Calculated properties

| crystal | symmetry | system | functional | remark | result | measured |
|---|---|---|---|---|---|---|
| disodium tungstate | C2/c, monoclinic | - | r2SCAN | - | average surface energy of the equilibrium crystal shape 0.33 J m-2; area fraction of the dominant facet family in the Wulff shape 28 %; flatness of the Wulff polyhedron 1.23; elongation of the Wulff shape 1.15; particle sphericity from the Wulff construction 0.92; formation energy ΔE$_f$ for a 5 nm crystallite -2.262 eV/atom | - |
| rock-salt YN | Fm-3m | - | r2SCAN | - | average surface energy of the equilibrium crystal shape 1.13 J m-2; area fraction of the dominant facet family in the Wulff shape 100 %; flatness of the Wulff polyhedron 1; elongation of the Wulff shape 1; particle sphericity from the Wulff construction 0.81; formation energy ΔE$_f$ for a 5 nm crystallite -1.805 eV/atom | - |
| KBa$_2$HfTaO$_7$ | P4/mmm, tetragonal | - | r2SCAN | - | average surface energy of the equilibrium crystal shape 0.63 J m-2; area fraction of the dominant facet family in the Wulff shape 59 %; flatness of the Wulff polyhedron 2.7; elongation of the Wulff shape 1; particle sphericity from the Wulff construction 0.76; formation energy ΔE$_f$ for a 5 nm crystallite -3.141 eV/atom | - |
| Hf5H4S2 | I4/mmm | face: (0 0 1) | r2SCAN | - | average surface energy of the equilibrium crystal shape 0.52 J m-2; area fraction of the dominant facet family in the Wulff shape 78 %; flatness of the Wulff polyhedron 6.82; elongation of the Wulff shape 1; particle sphericity from the Wulff construction 0.54; formation energy ΔE$_f$ for a 5 nm crystallite -0.767 eV/atom | - |
| CsGaAs$_4$ | Pnma, orthorhombic | - | r2SCAN+rVV10 | with most of the surface rearranged | average surface energy of the equilibrium crystal shape 0.62 J m-2; area fraction of the dominant facet family in the Wulff shape 23 %; flatness of the Wulff polyhedron 1.15; elongation of the Wulff shape 1; particle sphericity from the Wulff construction 0.95; formation energy ΔE$_f$ for a 5 nm crystallite -0.284 eV/atom | - |
| LiMgSn$_2$Ta$_3$WO$_{16}$ | P$\bar{4}$2$_1$m, tetragonal | - | r2SCAN | - | average surface energy of the equilibrium crystal shape 0.61 J m-2; area fraction of the dominant facet family in the Wulff shape 64 %; flatness of the Wulff polyhedron 3.36; particle sphericity from the Wulff construction 0.70; formation energy ΔE$_f$ for a 5 nm crystallite -2.558 eV/atom | - |
| Zr6GeTa2O18 | C2/c | - | r2SCAN | - | average surface energy of the equilibrium crystal shape 0.54 J m-2; area fraction of the dominant facet family in the Wulff shape 68 %; flatness of the Wulff polyhedron 4.31; elongation of the Wulff shape 1.09; particle sphericity from the Wulff construction 0.63; formation energy ΔE$_f$ for a 5 nm crystallite -3.295 eV/atom | - |
| Zn$_4$P$_2$BrCl | I$\bar{4}$2m, tetragonal | face: (0 0 1) | r2SCAN+rVV10 | - | average surface energy of the equilibrium crystal shape 0.59 J m-2; area fraction of the dominant facet family in the Wulff shape 33 %; flatness of the Wulff polyhedron 1.51; elongation of the Wulff shape 1; particle sphericity from the Wulff construction 0.93; formation energy ΔE$_f$ for a 5 nm crystallite -0.492 eV/atom | - |
| rock-salt TaC | Fm-3m | - | r2SCAN | - | average surface energy of the equilibrium crystal shape 1.68 J m-2; area fraction of the dominant facet family in the Wulff shape 100 %; flatness of the Wulff polyhedron 1; elongation of the Wulff shape 1; formation energy ΔE$_f$ for a 5 nm crystallite -0.507 eV/atom | TaC (phase not stated): mean surface energy = 1.29 J/m² (1373 K) |
| KNaSi$_2$O$_5$ | P$\bar{1}$, triclinic | - | r2SCAN+rVV10 | - | average surface energy of the equilibrium crystal shape 0.44 J m-2; area fraction of the dominant facet family in the Wulff shape 40 %; flatness of the Wulff polyhedron 1.11; elongation of the Wulff shape 2.6; particle sphericity from the Wulff construction 0.76; formation energy ΔE$_f$ for a 5 nm crystallite -2.663 eV/atom | - |
| Y$_3$Ge$_2$Te | Pmmn, orthorhombic | - | r2SCAN | - | average surface energy of the equilibrium crystal shape 0.41 J m-2; area fraction of the dominant facet family in the Wulff shape 64 %; flatness of the Wulff polyhedron 3.69; elongation of the Wulff shape 1.04; particle sphericity from the Wulff construction 0.67; formation energy ΔE$_f$ for a 5 nm crystallite -1.060 eV/atom | - |
| K$_3$SiF$_7$ | P4/mbm, tetragonal | - | r2SCAN | - | average surface energy of the equilibrium crystal shape 0.30 J m-2; area fraction of the dominant facet family in the Wulff shape 54 %; flatness of the Wulff polyhedron 1; elongation of the Wulff shape 1.62; particle sphericity from the Wulff construction 0.89; formation energy ΔE$_f$ for a 5 nm crystallite -3.292 eV/atom | - |
| Zr$_5$CTe$_3$ | Pnma, orthorhombic | - | r2SCAN | - | average surface energy of the equilibrium crystal shape 0.63 J m-2; area fraction of the dominant facet family in the Wulff shape 46 %; flatness of the Wulff polyhedron 2.06; elongation of the Wulff shape 1.24; particle sphericity from the Wulff construction 0.83; formation energy ΔE$_f$ for a 5 nm crystallite -0.727 eV/atom | - |
| TlGd$_4$Al$_3$Ta$_2$O$_{16}$ | P2$_1$/c, monoclinic | - | r2SCAN+rVV10 | - | average surface energy of the equilibrium crystal shape 0.75 J m-2; area fraction of the dominant facet family in the Wulff shape 70 %; flatness of the Wulff polyhedron 4.33; elongation of the Wulff shape 1.01; particle sphericity from the Wulff construction 0.64; formation energy ΔE$_f$ for a 5 nm crystallite -3.284 eV/atom | - |
| Mn3Sb | P63/mmc | - | r2SCAN | - | average surface energy of the equilibrium crystal shape 0.81 J m-2; area fraction of the dominant facet family in the Wulff shape 52 %; flatness of the Wulff polyhedron 1; elongation of the Wulff shape 1.26; particle sphericity from the Wulff construction 0.91; formation energy ΔE$_f$ for a 5 nm crystallite 0.078 eV/atom | - |
| potassium osmate | I4/mmm, tetragonal | face: (0 0 1) | r2SCAN | - | average surface energy of the equilibrium crystal shape 0.34 J m-2; area fraction of the dominant facet family in the Wulff shape 53 %; flatness of the Wulff polyhedron 2.08; elongation of the Wulff shape 1; formation energy ΔE$_f$ for a 5 nm crystallite -1.466 eV/atom; area fraction of {001} facets in the Wulff shape 53 % | - |